DFT results

compound & symmetry & functional & bulk modulus [GPa] & measured \\
\hline
Ga$_{2}$ZnHf & I4/mmm & PBEsol & 113 & - \\
Th$_{4}$CSe$_{3}$ & R-3m & r2SCAN & 108 & - \\
SnW$_{7}$Ti$_{2}$ & P4/mmm & r2SCAN & 236 & - \\
AlB2-type HfB$_{2}$ & - & r2SCAN+rVV10 & 260 & bulk modulus = 222 GPa \\